Simulation summary

Crystal  Case  Theory  Remark  Result
solid Re(C9H18N)O3 (C9H18N has SMILES CC1(C)CCCC(C)(C)[N-]1)  molecular solid crystallizing in Pnma with 4 formula units in the primitive cell  PBE0-D4//rev-vdW-DF2  the same calculation in rev-vdW-DF2 missed its lab check on differences between like compounds; melting and decomposition are ignored; this method overstates metal-organics' vapor pressures, on average over tenfold  log10 of the vapor pressure in Pa (25 °C) -0.9; log10 of the vapor pressure in Pa (75 °C) 1.5; log10 of the vapor pressure in Pa (125 °C) 3.3; log10 of the vapor pressure in Pa (175 °C) 4.7; sublimation temperature at a vapor pressure of 1 Torr 364 K
solid In2(C6H12NO)2(Me)4 (C6H12NO has SMILES CC([O-])=NC(C)(C)C)  molecular crystal, space group P-1, hypothetical packing copied from the Al analogue  PBE0-D4//rev-vdW-DF2  the same calculation in rev-vdW-DF2 missed its lab check on differences between like compounds; melting and decomposition are ignored; this method overstates metal-organics' vapor pressures, on average over tenfold  log10 of the vapor pressure in Pa (25 °C) 0.6
solid Ga2(C7H17N2O)2(Me)4 (C7H17N2O has SMILES CN(C)CC([O-])CN(C)C)  molecular crystal, s.g. P-1, 1 formula unit per primitive cell, hypothetical, indium-analogue packing, disorder resolved into an ordered model  r2SCAN+rVV10//rev-vdW-DF2  the same calculation in rev-vdW-DF2 missed its lab check on differences between like compounds; melting and decomposition are ignored  log10 of the vapor pressure in Pa (25 °C) -4.3; log10 of the vapor pressure in Pa (75 °C) -1.3; log10 of the vapor pressure in Pa (125 °C) 1.0; log10 of the vapor pressure in Pa (175 °C) 2.8; sublimation temperature at a vapor pressure of 1 Torr 428 K
solid Cd2(C7H14NS2)4 (C7H14NS2 has SMILES CC(C)N(C(=S)[S-])C(C)C)  P21/c phase, molecular solid, 2 formula units in each primitive cell  rev-vdW-DF2  this method missed its lab check on differences between like compounds; melting and decomposition are ignored; this method overstates metal-organics' vapor pressures, on average over tenfold; this functional's sublimation energies depend on the pseudopotentials  log10 of the vapor pressure in Pa (25 °C) -12.1; log10 of the vapor pressure in Pa (225 °C) 0.3; log10 of the vapor pressure in Pa (275 °C) 2.0; log10 of the vapor pressure in Pa (325 °C) 3.3; sublimation temperature at a vapor pressure of 1 Torr 554 K
solid Fe(C9H11O)(C5H5) (C9H11O has SMILES CCCC([O-])=C1C=CC=C1)  P212121 molecular crystal, primitive cell of 4 formula units  PBE0-D4//rev-vdW-DF2  the same calculation in rev-vdW-DF2 missed its lab check on differences between like compounds; melting and decomposition are ignored; this method overstates metal-organics' vapor pressures, on average over tenfold  log10 of the vapor pressure in Pa (25 °C) 0.0; log10 of the vapor pressure in Pa (75 °C) 2.4; log10 of the vapor pressure in Pa (125 °C) 4.2; log10 of the vapor pressure in Pa (175 °C) 5.5; sublimation temperature at a vapor pressure of 1 Torr 342 K
solid Tl(diglyme)(hfac)  molecular solid crystallizing in Pnma with 4 formula units in the primitive cell  PBE0-D4//rev-vdW-DF2  the same calculation in rev-vdW-DF2 missed its lab check on differences between like compounds; melting and decomposition are ignored; this method overstates metal-organics' vapor pressures, on average over tenfold; a very soft mode may overstate the entropy and pressure  log10 of the vapor pressure in Pa (25 °C) -2.7; log10 of the vapor pressure in Pa (75 °C) 0.2; log10 of the vapor pressure in Pa (125 °C) 2.3; log10 of the vapor pressure in Pa (175 °C) 4.0; sublimation temperature at a vapor pressure of 1 Torr 393 K
solid Al2Mg(acac)4(OiPr)4  molecular crystal, space group Ccce, 2 formula units per primitive cell  rev-vdW-DF2  this method missed its lab check on differences between like compounds; melting and decomposition are ignored; this method overstates metal-organics' vapor pressures, on average over tenfold; this functional's sublimation energies depend on the pseudopotentials  log10 of the vapor pressure in Pa (25 °C) -11.9; log10 of the vapor pressure in Pa (200 °C) 0.2; log10 of the vapor pressure in Pa (250 °C) 2.2; log10 of the vapor pressure in Pa (300 °C) 3.8; sublimation temperature at a vapor pressure of 1 Torr 522 K
solid Fe(C7H8BO2)(C5H5) (C7H8BO2 has SMILES c1cc[c-](B2OCCO2)c1)  P212121 molecular crystal, primitive cell of 4 formula units  r2SCAN-D4//rev-vdW-DF2  the same calculation in rev-vdW-DF2 missed its lab check on differences between like compounds; melting and decomposition are ignored; this method overstates metal-organics' vapor pressures, on average over tenfold  log10 of the vapor pressure in Pa (25 °C) -0.5; log10 of the vapor pressure in Pa (75 °C) 1.9; log10 of the vapor pressure in Pa (125 °C) 3.8; log10 of the vapor pressure in Pa (175 °C) 5.2; sublimation temperature at a vapor pressure of 1 Torr 353 K
solid Zr2(C6H15NSi)2(NMe2)4 (C6H15NSi has SMILES CC(C)(C)[Si](C)(C)[N-2])  P21/c phase, molecular solid, 2 formula units in each primitive cell  PBE0-D4//rev-vdW-DF2  the same calculation in rev-vdW-DF2 missed its lab check on differences between like compounds; melting and decomposition are ignored; this method overstates metal-organics' vapor pressures, on average over tenfold  log10 of the vapor pressure in Pa (25 °C) -1.2; log10 of the vapor pressure in Pa (125 °C) 4.2; log10 of the vapor pressure in Pa (175 °C) 5.9; log10 of the vapor pressure in Pa (225 °C) 7.3
solid Ga2(tBu)4(CH5N2)2 (CH5N2 has SMILES C[N-]N)  molecular crystal, SG P21/c, 2 f.u./primitive cell, hypothetical packing from the Al analog, disordered structure modeled as ordered  rev-vdW-DF2  this method missed its lab check on differences between like compounds; melting and decomposition are ignored; this method overstates metal-organics' vapor pressures, on average over tenfold; this functional's sublimation energies depend on the pseudopotentials  log10 of the vapor pressure in Pa (25 °C) -5.3; log10 of the vapor pressure in Pa (125 °C) 0.4; log10 of the vapor pressure in Pa (175 °C) 2.2; log10 of the vapor pressure in Pa (225 °C) 3.7; sublimation temperature at a vapor pressure of 1 Torr 445 K
solid Os(C7H10)(C6H6) (C7H10 has SMILES CC1=CCCC=C1)  P212121 molecular solid, Z(prim) = 4, packing assumed isostructural with the Ru analogue (hypothetical)  rev-vdW-DF2  this method missed its lab check on differences between like compounds; melting and decomposition are ignored; this method overstates metal-organics' vapor pressures, on average over tenfold; this functional's sublimation energies depend on the pseudopotentials  log10 of the vapor pressure in Pa (25 °C) -0.9; log10 of the vapor pressure in Pa (50 °C) 0.4; log10 of the vapor pressure in Pa (100 °C) 2.4; log10 of the vapor pressure in Pa (150 °C) 4.0; sublimation temperature at a vapor pressure of 1 Torr 365 K
solid-state Ga2(C3H7S)6 (C3H7S ≡ CC(C)[S-] in SMILES)  molecular crystal, s.g. P-1, 1 formula unit per primitive cell, hypothetical, aluminum-analogue packing, disorder resolved into an ordered model  rev-vdW-DF2  this method missed its lab check on differences between like compounds; melting and decomposition are ignored; this method overstates metal-organics' vapor pressures, on average over tenfold; this functional's sublimation energies depend on the pseudopotentials  log10 of the vapor pressure in Pa (25 °C) -5.9; log10 of the vapor pressure in Pa (125 °C) 0.2; log10 of the vapor pressure in Pa (175 °C) 2.3; log10 of the vapor pressure in Pa (225 °C) 4.0; sublimation temperature at a vapor pressure of 1 Torr 443 K
solid Ga(C8H14NO)(NMe2)2 (C8H14NO has SMILES CC([O-])=CC(C)=NC(C)C)  P21/c phase, molecular solid, 4 formula units in each primitive cell  PBE0-D4//rev-vdW-DF2  the same calculation in rev-vdW-DF2 missed its lab check on differences between like compounds; melting and decomposition are ignored; this method overstates metal-organics' vapor pressures, on average over tenfold  log10 of the vapor pressure in Pa (25 °C) 1.1; log10 of the vapor pressure in Pa (50 °C) 2.5; log10 of the vapor pressure in Pa (100 °C) 4.6; log10 of the vapor pressure in Pa (150 °C) 6.3; sublimation temperature at a vapor pressure of 1 Torr 317 K
solid C3H6NSb (SMILES [CH3][Sb]([CH3])[C]#N)  C2/c phase, molecular solid, 4 formula units in each primitive cell  r2SCAN+rVV10//rev-vdW-DF2  the same calculation in rev-vdW-DF2 missed its lab check on differences between like compounds; melting and decomposition are ignored  log10 of the vapor pressure in Pa (25 °C) -0.2; log10 of the vapor pressure in Pa (75 °C) 1.9; log10 of the vapor pressure in Pa (125 °C) 3.5; sublimation temperature at a vapor pressure of 1 Torr 354 K
solid CB4F6O (SMILES [O+]#C[B-](B(F)F)(B(F)F)B(F)F)  molecular crystal, space group P21/c, 8 formula units per primitive cell  rev-vdW-DF2  this method missed its lab check on differences between like compounds; melting and decomposition are ignored; this functional's sublimation energies depend on the pseudopotentials  log10 of the vapor pressure in Pa (-75 °C) -1.5; log10 of the vapor pressure in Pa (-25 °C) 2.1; log10 of the vapor pressure in Pa (25 °C) 4.4; sublimation temperature at a vapor pressure of 1 Torr 249 K
solid Fe3(CO)9Te2  molecular crystal, space group P-1, 2 formula units per primitive cell  r2SCAN-D4//rev-vdW-DF2  the same calculation in rev-vdW-DF2 missed its lab check on differences between like compounds; melting and decomposition are ignored; this method overstates metal-organics' vapor pressures, on average over tenfold  log10 of the vapor pressure in Pa (25 °C) -2.1; log10 of the vapor pressure in Pa (50 °C) -0.5; log10 of the vapor pressure in Pa (100 °C) 1.9; log10 of the vapor pressure in Pa (150 °C) 3.8; sublimation temperature at a vapor pressure of 1 Torr 378 K
solid Mn2(C8H6)(CO)6 (C8H6 has SMILES C1=CC2=CC=CC2=C1)  molecular crystal, space group P-1, Z = 1 in the primitive cell  r2SCAN-D4//rev-vdW-DF2  the same calculation in rev-vdW-DF2 missed its lab check on differences between like compounds; melting and decomposition are ignored; this method overstates metal-organics' vapor pressures, on average over tenfold  log10 of the vapor pressure in Pa (25 °C) -2.0; log10 of the vapor pressure in Pa (75 °C) 0.8; log10 of the vapor pressure in Pa (125 °C) 2.9; log10 of the vapor pressure in Pa (175 °C) 4.5; sublimation temperature at a vapor pressure of 1 Torr 378 K
crystalline Cr(C4H6)(CO)4 in which C4H6 corresponds to SMILES C=CC=C  P-1 phase, molecular solid, 2 formula units in each primitive cell  PBE0-D4//rev-vdW-DF2  the same calculation in rev-vdW-DF2 missed its lab check on differences between like compounds; melting and decomposition are ignored; this method overstates metal-organics' vapor pressures, on average over tenfold  log10 of the vapor pressure in Pa (-25 °C) -0.2; log10 of the vapor pressure in Pa (25 °C) 2.4; log10 of the vapor pressure in Pa (75 °C) 4.3; sublimation temperature at a vapor pressure of 1 Torr 291 K